Computed values

Compound, Space group, System, Functional, Remark, Result
pristine tungsten (110) substrate, -, "C atom (in C8H10O2Ru; bonded to 2 H, C and Ru; one of 2 alike) of the adsorbed product of the step Ru(dmbd)(CO)3 → Ru(dmbd)(CO)2* + CO* (dmbd = 2,3-dimethylbutadiene), adsorbate coverage of 0.88 per nm²", r2SCAN ΔSCF on r2SCAN+rVV10 geometries, not checked against measurements; the product may have lower forms, "core-level C 1s binding-energy shift (relative to C bonded to 2 H, C and Ru in gaseous Ru(dmbd)(CO)3, after adding the adsorbate-free surface's work function) -1.61 eV; initial-state part of the C 1s shift (relative to C bonded to 2 H, C and Ru in gaseous Ru(dmbd)(CO)3, after adding the adsorbate-free surface's work function) 0.44 eV; final-state (screening) part of the C 1s shift (relative to C bonded to 2 H, C and Ru in gaseous Ru(dmbd)(CO)3, after adding the adsorbate-free surface's work function) -2.05 eV"
β-Si₃N₄(0001) with 6.0 NH₂/nm² and 6.0 NH/nm², -, "band of the Si-Cl stretch of Cl bonded to Si (mixed with the torsion of NH2 bonded to Si; skeletal bend at Si bonded to two C, Cl and N; one mode per cell) at the reacting site after the step N-H* + SiMe3Cl → N-SiMe2Cl* + CH4, slab model with a cell area of 1.5 nm²", rev-vdW-DF2, "such values missed their lab check in r2SCAN+rVV10; the product may have lower forms; less sure, as it couples to atoms that were held", ω_harm 451 cm-1
rhombohedral YOF, R-3m, Wᵢ, hybrid DFT (HSE06), a lower state may be missing; this method missed its lab check on levels, "PL FWHM (300 K, electron capture, initial charge +3) 0.60 eV"
the reaction IrF6* + B* → IrF5* + BF* on Ir(211), -, -, r2SCAN+rVV10//rev-vdW-DF2, this method puts whole depositions too far uphill, reaction energy with each species adsorbed separately -2.66 eV
a-TiO₂, -, "reaction Ti-O + NH3 → Ti-NH2 + H-O of one molecule with one Ti-O bond, initial state with the molecule next to one 1.78 Å bond chosen for a low-lying TS, where the attacked Ti has 5 O neighbors and the leaving O has 2 Ti, at 131° to that bond", r2SCAN+rVV10, a learned potential made the glass, q_Bader(attacked Ti) 2.31 e; partial charge (Bader) on the leaving O -1.05 e; Bader effective charge of the N atom originating from the molecule -1.30 e; transferred-H Bader charge 0.46 e
MnP-type NiSi, Pnma, Li on Ni's site, DFT (r2SCAN), not checked against measurements, "defect relaxation volume 2.9 Å³; biaxial strain coefficient of the formation energy, (001) plane, tensile strain positive -39 meV/%; strain derivative of the defect formation energy under uniaxial tension along [100] -13 meV/%"
BN, F-43m, "V_N–V_B center, net charge +2, S = 1 spin state, roughly trigonal (C_3v)", hybrid DFT (HSE06), -, combined contribution of all boron atoms to the net spin magnetisation -0.04 electrons; combined contribution of all nitrogen atoms to the net spin magnetisation 2.04 electrons
amorphous SiO2 on amorphous InGaZnO4 (model 2), -, mean line of the regular Si atoms inside the amorphous SiO2 in a stack, HSE06 ΔSCF, one small model of the interface, "Si 2p peak position (binding energy, amorphous InGaZnO₄ VBM at zero, calibrated to one experimental peak) 100.71 eV"
the gas-phase dissociative electron attachment e⁻ + CHFBr → CFBr⁻ + H, -, -, B2GP-PLYP-D3(BJ)//ωB97X-D3(BJ), not checked against measurements, thermodynamic energy threshold E_thr at 0 K 1.94 eV
diffusion of the interstitial C along the Σ5 (310)[001] symmetric tilt grain boundary in CsCl-type RhAl, -, -, RPBE, not checked against measurements, "migration barrier along [001] 0.58 eV; migration barrier along [1-30] 1.82 eV; lowest-direction migration energy relative to bulk 0.11 eV; migration barrier in the easiest direction minus the bulk's, plus the segregation energy -2.41 eV"
(100)-oriented β-ZrF₄ surface, -, "ligand transfer F* + TiCl4 → Cl* + TiFCl3, which hands Cl to a top Zr atom (originally bonded to 6 F), in-plane supercell area: 1.54 nm2", transition-state theory on ωB97M-V//r2SCAN+rVV10, r2SCAN+rVV10 missed its lab check on barriers; a higher saddle may lie on the way; a lower path may exist; the products lie above the transition state; the saddle may be that of another motion, "log10 of the pseudo-first-order rate constant in s⁻¹ per free site, from the gas at 1 Torr and 250 °C 4.2; log10 of the pseudo-first-order rate constant in s⁻¹ per free site, from the gas at 1 Torr and 350 °C 3.6; log10 k (k in s⁻¹) at 150 °C, starting from the adsorbed state 7.9; log10 k (k in s⁻¹) at 250 °C, starting from the adsorbed state 8.9; log10 k (k in s⁻¹) at 350 °C, starting from the adsorbed state 9.6"
"gas-phase dissociative attachment (e + SiCl₂(NH₃) → Cl + SiCl(NH₃)⁻, anion made up of weakly associated fragments)", -, -, r2SCAN-D4//ωB97X-D3(BJ), not checked against measurements, thermodynamic energy threshold E_thr at 0 K 3.73 eV
the gas-phase dissociation B2H6⁺ → BH3⁺ + BH3, -, -, ωB97M-V//ωB97X-D3(BJ), not checked against measurements, 0 K dissociation energy 2.40 eV
bare TiN(100) surface, -, "reaction [C2F3O2]* + MoO2Cl2 → Cl* + [C2F3O2]MoO2Cl* at a full inhibitor layer of CF3COOH (bound by CF3COOH → C2O2F3* + ½ H2; 5.6 per nm²), 1.78 nm² periodic slab model", r2SCAN+rVV10, "not checked against measurements; from a constrained structure, not a true saddle", apparent activation energy relative to the separated reactants 2.91 eV; activation barrier from the adsorbed state 3.21 eV
Y-doped polar orthorhombic Hf₀.₅Zr₀.₅O₂ (Pca2₁) with Y on 12.5% of cation sites and charge-compensating vacancies on 3.12% of O sites, -, "zero pressure, single Hf₁₄Zr₁₄Y₄O₆₂ SQS realization, uniform (no nucleation or domain walls) switching via Pbcm with through-plane O displacement past the cations", r2SCAN+rVV10, -, average relative displacement of anions and cations on polarization reversal 0.778 Å; effective anion charge averaged over the switching path -2.00 e
gas-phase dissociative ionization e⁻ + Me-amd → CH3NC(CH3)N⁺ (rearranged) + CH3 + 2 e⁻, -, "parent molecule: the neutral radical of the N,N'-dimethylacetamidinato ligand", r2SCAN-D4//ωB97X-D3(BJ), not checked against measurements, thermodynamic energy threshold E_thr at 0 K 9.51 eV
Si dangling bond (backed by three O) with added H near the interface of SiO2 on Si(001) (model 4), -, 3.3 Å into the a-SiO₂ from interface 1, HISS, one site in one model; its depth differs with its charge; a lower structure may be missing; the same calculation in HSE06 missed its lab check, "passivation reaction energy referenced to molecular H₂ (E_F at Si mid-gap, negative = exothermic) -1.79 eV"
a-SiO₂ (4.1 OH/nm²), -, "reaction O-H* + Ru(dmbd)(CO)3 → O-Ru(CO)3(dmbd·H)* (Ru(dmbd)(CO)3 = tricarbonyl(2,3-dimethylbutadiene)ruthenium) at a full inhibitor layer of acetic acid (bound by AcOH + OH* → C2H3O2* + H2O; 3.4 per nm²), supercell area 1.45 nm², p_gas = 10 Pa", transition-state theory on optB88-vdW//r2SCAN+rVV10, not checked against measurements; one patch of a glass that a learned potential made; the slab has a lower form; with estimated vibrations, "log10 k_fwd (k_fwd in s⁻¹, adsorbed reactant) at 250 °C -11.7"
tetragonal (P42/nmc) ZrO2 with Sc on 18.8% of the cation sites and compensating vacancies on 4.69% of the O sites, -, "stress-free, one quasi-random Zr26Sc6O61 cell", r2SCAN+rVV10, -, mean atomic charge of Sc from Bader analysis 2.12 e; mean atomic charge of Zr from Bader analysis 2.69 e; mean atomic charge of O from Bader analysis -1.35 e
TiO₂ in the anatase structure with 1 O vacancy accompanying 2 O-site N per 16 formula units, -, "lowest arrangement found, stress-free, space group Pm, the ideal anatase cell's axes a ≤ b, single domain at 0 K and fixed strain", DFT (LDA), the same calculation in r2SCAN+rVV10 missed its lab check, "large-signal permittivity along b over ±1 MV/cm 45.0; induced polarization along b at 1 MV/cm (stiffer sense) 3.89 μC cm⁻²; energy storage density at 1 MV/cm along b, in the stiffer direction 1.94 J/cm³; electric-field-induced polarisation under 1 MV/cm in the more polarisable sense of the b axis 3.89 μC cm⁻²; stored energy density at 1 MV/cm along the b axis for the softer field polarity 1.95 J/cm³"
SiH₂* dissociation to SiH* + H* over the Ru/Si-terminated CsCl-type RuSi(110) slab, -, -, RPBE//rev-vdW-DF2, -, activation energy from the adsorbed reactant 0.57 eV
hydroxylated w-ZnO(0001) with 5.6 bridging OH nm⁻², -, "butanethiol adsorbed, supercell area 1.08 nm², p_gas = 10 Pa", transition-state theory on rev-vdW-DF2//r2SCAN+rVV10, not checked against measurements; includes a rearrangement of the surface; the polar slab has an unscreened field, "log10(equilibrium coverage) of the molecularly adsorbed species at 250 °C, as a fraction of sites and with reactions neglected -7.7"
amorphous In-Ga-Zn-O (In:Ga:Zn = 3:1:2), -, -, DFT (r2SCAN), a learned potential made the glass, ⟨q_Bader⟩ of In 1.93 e; ⟨q_Bader⟩ of Ga 1.93 e; ⟨q_Bader⟩ of Zn 1.30 e; ⟨q_Bader⟩ of O -1.29 e
clean a-HfO₂, -, "etch step *Hf + *OH + HCl(g) → *Hf-Cl + H2O(g) (HCl turning OH into H2O; once the site has reacted with 1 HCl), in-plane supercell area: 1.19 nm2", transition-state theory on RPBE//r2SCAN+rVV10, not checked against measurements; a barrierless path may exist; one patch of a glass that a learned potential made; the products lie above the transition state, "log10 of the pseudo-first-order rate constant in s⁻¹ per free site, from the gas at 1 Torr and 25 °C -3.4; log10 of the pseudo-first-order rate constant in s⁻¹ per free site, from the gas at 1 Torr and 250 °C -0.8; log10 of the pseudo-first-order rate constant in s⁻¹ per free site, from the gas at 1 Torr and 600 °C 0.6"